{"formula": "tetragonal Mo₃V₄Hf", "sg": "P4/mmm", "xc": "PET-OMat-S (machine-learned potential)", "elastic constant C44 [GPa]": 18.75, "Poisson's ratio (Hill average)": 0.422, "longitudinal speed of sound in a polycrystal [km/s]": 4.893, "transverse speed of sound in a polycrystal [km/s]": 1.798, "elastic Debye temperature [K]": 245.3}
{"formula": "trigonal Ag₂SrSe₂", "sg": "P-3m1", "xc": "PET-OMat-S (machine-learned potential)", "elastic constant C44 [GPa]": 7.85, "Poisson's ratio (Hill average)": 0.368, "longitudinal speed of sound in a polycrystal [km/s]": 3.352, "transverse speed of sound in a polycrystal [km/s]": 1.532, "elastic Debye temperature [K]": 175.1}
{"formula": "tetragonal Cd₂Hg₂Se₃Te", "sg": "P-4m2", "xc": "Stillinger-Weber (force field)", "elastic constant C44 [GPa]": 25.85, "Poisson's ratio (Hill average)": 0.306, "longitudinal speed of sound in a polycrystal [km/s]": 3.332, "transverse speed of sound in a polycrystal [km/s]": 1.762, "elastic Debye temperature [K]": 190.4}
{"formula": "rhombohedral Pb₂Ge₃", "sg": "R-3m", "xc": "PET-MAD-S 1.6 (machine-learned potential)", "remark": "doubtful: it relaxed to a cell whose proportions differ from the given one's by over 8%", "elastic constant C44 [GPa]": 13.50, "Poisson's ratio (Hill average)": 0.370, "longitudinal speed of sound in a polycrystal [km/s]": 2.877, "transverse speed of sound in a polycrystal [km/s]": 1.307, "elastic Debye temperature [K]": 141.5}
{"formula": "trigonal Ge₃S₂Te", "sg": "P-3m1", "xc": "PET-MAD-S 1.6 (machine-learned potential)", "elastic constant C44 [GPa]": 53.36, "Poisson's ratio (Hill average)": 0.232, "longitudinal speed of sound in a polycrystal [km/s]": 4.625, "transverse speed of sound in a polycrystal [km/s]": 2.733, "elastic Debye temperature [K]": 321.2}
{"formula": "rhombohedral AlYLa₂O₆", "sg": "R-3", "xc": "PET-MAD-S 1.6+D3(BJ) (machine-learned potential)", "elastic constant C44 [GPa]": 34.61, "Poisson's ratio (Hill average)": 0.367, "longitudinal speed of sound in a polycrystal [km/s]": 5.771, "transverse speed of sound in a polycrystal [km/s]": 2.643, "elastic Debye temperature [K]": 378.0}
{"formula": "trigonal BiYO₂S", "sg": "P3m1", "xc": "PET-OMAD-S (machine-learned potential)", "elastic constant C44 [GPa]": 65.75, "Poisson's ratio (Hill average)": 0.304, "longitudinal speed of sound in a polycrystal [km/s]": 5.025, "transverse speed of sound in a polycrystal [km/s]": 2.665, "elastic Debye temperature [K]": 344.4}
{"formula": "cubic Co₂LiGe", "sg": "Fm-3m", "xc": "DFT (PBEsol)", "elastic constant C44 [GPa]": 129.4, "Poisson's ratio (Hill average)": 0.248, "longitudinal speed of sound in a polycrystal [km/s]": 6.363, "transverse speed of sound in a polycrystal [km/s]": 3.683, "elastic Debye temperature [K]": 554.8}
{"formula": "cubic Na₂KAs", "sg": "Fm-3m", "xc": "DFT-LDA", "elastic constant C44 [GPa]": 20.23, "Poisson's ratio (Hill average)": 0.237, "longitudinal speed of sound in a polycrystal [km/s]": 4.119, "transverse speed of sound in a polycrystal [km/s]": 2.419, "elastic Debye temperature [K]": 280.4}
{"formula": "tetragonal Rh₂FeTa", "sg": "P4/mmm", "xc": "hybrid DFT (HSE06)", "remark": "doubtful", "elastic constant C44 [GPa]": 134.3, "Poisson's ratio (Hill average)": 0.300, "longitudinal speed of sound in a polycrystal [km/s]": 5.457, "transverse speed of sound in a polycrystal [km/s]": 2.916, "elastic Debye temperature [K]": 399.3}
{"formula": "CsRbPtH2", "sg": "R3m", "xc": "SevenNet-l3i5 (machine-learned potential)", "remark": "doubtful: it relaxed to a cell whose proportions differ from the given one's by over 8%", "elastic constant C44 [GPa]": 5.88, "Poisson's ratio (Hill average)": 0.320, "longitudinal speed of sound in a polycrystal [km/s]": 2.140, "transverse speed of sound in a polycrystal [km/s]": 1.100, "elastic Debye temperature [K]": 115.8}
{"formula": "CaZrPd2", "sg": "P4/mmm", "xc": "SevenNet-l3i5 (machine-learned potential)", "elastic constant C44 [GPa]": 17.44, "Poisson's ratio (Hill average)": 0.381, "longitudinal speed of sound in a polycrystal [km/s]": 4.051, "transverse speed of sound in a polycrystal [km/s]": 1.779, "elastic Debye temperature [K]": 217.0}
{"formula": "rhombohedral CrY₂N", "sg": "R-3m", "xc": "SevenNet-l3i5 (machine-learned potential)", "elastic constant C44 [GPa]": 42.31, "Poisson's ratio (Hill average)": 0.274, "longitudinal speed of sound in a polycrystal [km/s]": 4.346, "transverse speed of sound in a polycrystal [km/s]": 2.425, "elastic Debye temperature [K]": 295.0}
{"formula": "tetragonal Zn₂HgCdS₄", "sg": "I-42m", "xc": "PET-OMat-S (machine-learned potential)", "elastic constant C44 [GPa]": 33.27, "Poisson's ratio (Hill average)": 0.320, "longitudinal speed of sound in a polycrystal [km/s]": 4.223, "transverse speed of sound in a polycrystal [km/s]": 2.171, "elastic Debye temperature [K]": 253.9}
{"formula": "rhombohedral ZnPdSr₂", "sg": "R3m", "xc": "MACE-MPA-0 (machine-learned potential)", "elastic constant C44 [GPa]": 7.71, "Poisson's ratio (Hill average)": 0.304, "longitudinal speed of sound in a polycrystal [km/s]": 2.926, "transverse speed of sound in a polycrystal [km/s]": 1.553, "elastic Debye temperature [K]": 159.7}
{"formula": "cubic BiCaNa", "sg": "F-43m", "xc": "DFT-LDA", "elastic constant C44 [GPa]": 15.07, "Poisson's ratio (Hill average)": 0.280, "longitudinal speed of sound in a polycrystal [km/s]": 3.300, "transverse speed of sound in a polycrystal [km/s]": 1.825, "elastic Debye temperature [K]": 189.6}